DFT results

We ran DFT-r2SCAN on an O atom (bonded to 4 In; 2.68 Å from the defect) at interstitial H (charge +1; as a hydroxyl; nearest metals In at 2.6 Å, In at 2.8 Å, In at 2.9 Å, In at 2.9 Å and In at 3.1 Å) in amorphous In-Zn oxide (In:Zn = 5:1) (remark: not checked against measurements; a learned potential made the glass; without the cell's charged background, about 0.2 eV higher per unit of positive charge; with the core hole its sign may differ) and found that its initial-state O 1s core-level shift (CLS) from the mean O binding energy in the defect-free film is -0.02 eV and its initial-state O 1s core-level shift (CLS) from the same atom's binding energy in the pristine structure is -0.04 eV. When the band of the O-C stretch of CH3 bonded to O (the 2nd highest in wavenumber of 3 such; one mode per cell) at the reacting site before the step O-Hf(OMe)3* + H2S → O-Hf(OMe)2(SH)* + MeOH (earlier: Hf(OMe)4 monomer binds at O-H and loses OMe as MeOH) on Q³ α-cristobalite SiO$_{2}$(101) surface (4.9 SiOH nm⁻²) (1.6 nm² per periodic cell) is calculated with DFT-PBEsol (remark: not checked against measurements; rough, from few k-points), the in-plane IR intensity per cell (x + y) is 210 km/mol. When the reaction O-H* + TiCl4 → O-TiCl3* + HCl (first ligand exchange) on hydroxylated rutile-phase SnO$_{2}$(110) bearing 4.7 terminal and 4.7 bridging OH groups per nm² (in-plane supercell area 1.29 nm²) is calculated with HSE06-D3(BJ)//r²SCAN+rVV10 (remark: r2SCAN+rVV10 missed its lab check on barriers; sensitive to the slab's thickness; the saddle may be that of another motion), the transition-state energy relative to an intermediate is 1.01 eV, the E$_{TS}$ − E(separated reactants) is -0.59 eV and the activation energy of the reverse reaction starting from an intermediate is 0.66 eV. When a surface Ti atom (bonded to 5 O, and to O of the adsorbate; 1.5 Å below the adsorbate-free surface's top heavy atom) beside intact adsorbed EtCOOH on surface-hydroxylated anatase TiO$_{2}$(001) (4.7 OH_t/nm²) (at a coverage of 0.78/nm²) is calculated with HSE06 ΔSCF on r²SCAN+rVV10 geometries (remark: the real surface's full reconstruction is left out; less sure for a transition metal in a compound), the XPS chemical shift of Ti 2p3/2 from the substrate component is 0.20 eV. When tetragonal (P42/nmc) ZrO2 with Y on 3.12% of the cation sites and Cl on 1.56% of the anion sites (stress-free, one quasi-random Zr31YO63Cl cell) is calculated with r²SCAN+rVV10 (remark: the tetragonal cell is distorted, and is tetragonal only on average), the crystal density is 5.981 g/cc. When HCO adsorbed on a (111) rhodium surface already carrying 1.9 ethylcyclopentadienyl ligands per square nanometer (slab cell with a surface area of 1.57 nm²) is calculated with RPBE//rev-vdW-DF2 (remark: the same calculation in rev-vdW-DF2 missed its lab check on clean surfaces), the ΔE$_{f}$ (vs. CH$_{4}$(g), H$_{2}$O(g), H$_{2}$(g)) is 2.04 eV. When a nearest-neighbor $\mathrm{Ca_{Ga}}$–$\mathrm{Be_{Ga}}$ pair in alpha-GaN (spin state with total moment 0 μB for defect charge 0 and 1 μB for defect charge -1) is calculated with DFT-r2SCAN (remark: one vibration describes it poorly; from an extrapolated curve; such barriers missed their lab check, and real ones can be far lower), the height of the crossing point above the initial-state minimum in the configuration coordinate diagram, hole capture at q = -1 is 0.41 eV. When an O atom (neighbours Ga at 1.89 Å (which has 4 O), Ga at 1.97 Å (4 O), Ga at 2.02 Å (4 O); 2.01 Å from the defect) at an O vacancy (charge +1; the missing O was bonded to 3 Ga; nearest metals Ga at 1.9 Å, Ga at 2.2 Å, Ga at 3.1 Å, Ga at 3.1 Å and Ga at 3.2 Å) in amorphous form of Ga$_{2}$O$_{3}$ is calculated with HSE06 on r²SCAN geometries (remark: a learned potential made the glass; this form is never the stable one in HSE06), the s-channel spin population in the atom's projector augmented-wave sphere is 0.012 electrons and the atomic p spin population (PAW sphere) is 0.072 electrons.